Calculated properties

r2SCAN+rVV10 predicts that a nanosheet of KC2N5H4O6 (No. 1) (2 layers thick) (remark: doubtful) has an ionization energy of 5.52 eV. SCAN predicts that GaAlP2Te4Se4 (No. 1) (remark: doubtful) has a directional harmonic mean hole mass ⟨1/m_h*⟩⁻¹ of 0.498 mₑ. HSE06+D3(BJ) gives a neutral Se-on-Te antisite defect (site 2 of 3) in Ga8Te3Se5 (No. 6) (32-atom supercell, referenced to the pure elements) (remark: doubtful: it includes the strain energy of another functional's geometry) a formation energy of -0.60 eV. HSE gives BiInTe2 (No. 160) (remark: doubtful) an effective mass of electrons of 0.22 mₑ. LDA gives Ru2ScLaO6 (No. 146) a DOS within ~0.4 eV of E_F of 0.612 states/eV per atom, a spin polarization near the Fermi level of -28.72 % and a maximum site-projected spin moment of 0.828 μB. r²SCAN predicts that a neutral W interstitial in WNbTa2C2 (No. 156) (24-atom supercell, referenced to the pure elements) (remark: doubtful) has a formation energy of 8.67 eV. SG4 predicts that the (001) WNb2 surface (No. 139) (thickness t = 9.7 Å) has a WF of 3.79 eV. r2SCAN+D4 gives a nanosheet of Sb2S2Te (No. 166) (2 layers thick) an ionization energy of 5.97 eV. HSE predicts that the (100) GaZnAu2La surface (No. 119) (thickness t = 6.5 Å) (remark: doubtful: it includes the strain energy of another functional's geometry) has a γ_surf of 1.07 J/m². r2SCAN+SOC gives In replacing Mg (next to 8 Mg and 4 Sc) in Sc4Mg5 (No. 139) (10% In substitution) a DOS within ~0.4 eV of E_F of 0.887 states/eV per atom. vdW-DF3-opt1 gives a (100)-oriented slab of PdNbHf (slab thickness of about 8 Å, surface indexed in the ordered cell) a DOS within ~0.2 eV of E_F of 0.854 states/eV per atom. LDA gives HfP2O6F2 (P-3m1) a calculated energy gap of 4.77 eV. HSE gives the (100) Pd2NpGe2 surface (No. 139) (thickness t = 8.2 Å) (remark: doubtful: the result may have an error that comes from the set-up or the analysis) a maximum site-projected spin moment of 3.887 μB. HSE12 gives gadolinium(III) sulfide (No. 62) a magnetic moment per atom of 2.80 μB per atom. r2SCAN+SOC gives F replacing B in tungsten hemiboride (No. 140) (substitution level 1/8) a substitution energy E_sub of 3.64 eV. SCAN+rVV10 predicts that vanadium replacing Mo in thallous molybdate (No. 5) (substitution level 1/4) has a net spin magnetic moment per cell of 0.998 μB and a maximum site-projected spin moment of 0.350 μB. r2SCAN+SOC gives the (10-10) surface of Ta3Nb3Pt2 (R32) (10.5 Å film) a WF of 4.06 eV. GGA-PBEsol predicts that a neutral vacancy on the La sublattice (6-fold site) in Ni3PdLaB (No. 191) (36-atom supercell, referenced to the pure elements) has a formation energy of 3.89 eV. GGA-PBEsol gives CoRu3V4 (No. 123) a DOS within ~0.2 eV of E_F of 1.305 states/eV per atom, a spin polarization near the Fermi level of -13.55 %, an arithmetic mean of the Voigt and Reuss shear moduli of 82.83 GPa, an E_VRH of 224.7 GPa, a stiffness matrix element C11 of 337.9 GPa and a stiffness matrix element C12 of 244.7 GPa. r²SCAN gives the (100) surface of BaNiO2 (Cmcm) (8.4 Å film) an electron affinity of 3.21 eV. HSE predicts that Ni2SrF6 (No. 12) has a calculated energy gap of 6.36 eV. HISS+SOC gives the (0001) yttrium(III) fluoride surface (No. 165) (thickness t = 3.5 Å) an electron affinity of 1.50 eV. r2SCAN+rVV10 predicts that Ni3Cu2Al (P-3m1) has a DOS within ~0.4 eV of E_F of 0.805 states/eV per atom. r²SCAN gives Se replacing Te (next to 4 Ba and 2 La) in LaBaTe2 (No. 123) (substitution level 1/16) a unit cell dimension a of 4.751 angstrom, a c-axis length of 6.721 angstrom, a ⟨d⟩ from the doped site to its 6 NNs of 3.268 angstrom and a relative change in volume per atom of -0.987 %. LDA gives the (010) surface of AuAg3 (C2/m) (5.7 Å film) a DOS within ~0.2 eV of E_F of 0.324 states/eV per atom. HSE gives the (11-20) Zn2KRbP2 surface (No. 164) (thickness t = 10.1 Å) a calculated minimum direct band gap of 1.895 eV. HSE predicts that the (110) CuPt2Co surface (No. 123) (thickness t = 7.6 Å) (remark: doubtful: the cells may be in different spin or electronic states, so their differences needn't come from the stated change) has a WF of 4.89 eV. SCAN predicts that Mg replacing Pt in Al3Pt2 (No. 164) (substitution level 1/18) has a DOS within ~0.4 eV of E_F of 0.175 states/eV per atom. MS1 predicts that Al2Mo3W3 (No. 25) has an average volume per atom of 15.1 Å3/atom. SevenNet-l3i5 (machine-learned potential) gives neutral H in an interstitial position in Pt4Ru (No. 87) (platinum-rich, 30 atoms/cell) a formation energy of 1.26 eV. HSE gives the (100) Pb5S3Se2 surface (No. 12) (thickness t = 12.2 Å) an ionization energy of 5.27 eV. LDA predicts that PbCdRbCs (No. 40) (remark: doubtful: it includes the strain energy of another functional's geometry) has an enthalpy of formation of -0.19 eV atom⁻¹.